Computed values

Nb4Zn3 [P6/mmm] by HSE06 (remark: doubtful) → N(E) within ~0.2 eV of EF 0.337 states/eV per atom
cubic NO2 [Im-3] by r²SCAN+D3(BJ) → directionally averaged hole effective mass (harmonic mean) 2.078 m₀, median of the energy distribution of optical transitions 5.792 eV
C21H12OSe2 [P2/c] by r²SCAN+rVV10 → effective mass of electrons 2.64 m₀
AuAgBr5 [C2/m], +1.6% biaxial strain in the (100) plane by rev-vdW-DF2 → N(E) within ~0.2 eV of EF 0.488 states/eV per atom, strain energy per atom 2.324 meV/atom, mean biaxial stress (tension positive) 0.741 GPa
Hf4NbWN6 [Amm2] by r²SCAN → bulk elastic modulus 296 GPa
WNi7 [Fm-3m] by PBEsol → cell volume per atom 11.0 Å3/atom
Fr4CuBr3 [Cmmm] by HSE06 → E_f -1.29 eV per atom
2H-SiC [P63mc], started as wurtzite by LDA → structural energy difference relative to the P63mc form 3.33 meV/atom
Y3Cu2Au [P4/mmm] by LDA → N(E) within ~0.2 eV of EF 0.592 states/eV per atom
BaAu2AlSn [P4/nmm], P = 1 GPa by PET-MAD-S 1.6 (machine-learned potential) → cell volume per atom 24.2 Å3/atom
BiInSb2Te6 [C2], 42% unlike-species pairs, Imm2 ordering by HSE06 (remark: doubtful: it includes the strain energy of another functional's geometry) → E_rel (reference: Imm2 ordering, 67% unlike pairs) -2.565 meV/atom
HgMg7S6Se2 [P3m1] by r²SCAN → E_f -1.42 eV per atom
SrBi2O4 [C2/m], -2% biaxial strain parallel to (100) by HSE06+D3 → maximum first-shell bond length around bismuth 2.238 Å, strain perpendicular to the (100) plane 0.524 %
anatase (TiO2) by GFN1-xTB (tight binding) (remark: doubtful) → directionally averaged hole effective mass (harmonic mean) 1.195 m₀; vs measured: hole mass = 0.8 m_e (anatase, 298 K)
PdNi7Si8 [Cm], +1% biaxial strain parallel to (010) by GFN1-xTB (tight binding) (remark: doubtful: it relaxed to a cell whose proportions differ from the given one's by over 8%) → cell volume per atom 14.3 Å3/atom
C3H6N8O6 [P-1], P = 2 GPa by r²SCAN+D3(BJ) → lowest zone-center optical phonon frequency (negative if imaginary) 42.42 cm^-1
VZr3Se5Te3 [P3m1] by rVV10 → D_calc 5.689 g/cm^3, avg. NN distance rNN 2.730 Å, lattice constant a 3.831 Å, unit-cell parameter c 25.32 Å, mean Zr-site bond distance (CN = 6) 2.787 Å
SiH3Cl [Cmc21], P = 1 GPa by DD-RSH-CAM → calculated energy gap 8.78 eV
LaY5As6 [C2/m], +2% biaxial strain parallel to (010) by r²SCAN → lattice constant a 7.359 Å, lattice parameter b 12.35 Å, unit-cell parameter c 7.359 Å, D_calc 5.440 g/cm^3, avg. NN distance rNN 2.933 Å, minimum distance from As to its nearest neighbors 2.906 Å
ScTiMn2Cu8Ga4 [I4/mmm] by PBEsol → calculated energy gap 0.00 eV
C11H17NS3 [P1] by r²SCAN+D3(BJ) (remark: doubtful) → effective mass of electrons 5.40 m₀
BaLa2Nb2O9 [I4/mmm], uniaxial strain ∥ [100]: -0.5% by HSE06 → cell volume per atom 14.1 Å3/atom
RbMnSb [P4/nmm], fixed RbMnAs cell by PBEsol+DMFT (remark: doubtful: this method may have relaxed the cell to another structure than the given one) → largest screened d-shell local moment in the paramagnetic phase 4.432 μB, largest instantaneous d-shell magnetic moment 4.504 μB
A15 Cr3Pt, P = 2.5 GPa by r²SCAN+rVV10 → N(E) within ~0.2 eV of EF 1.386 states/eV per atom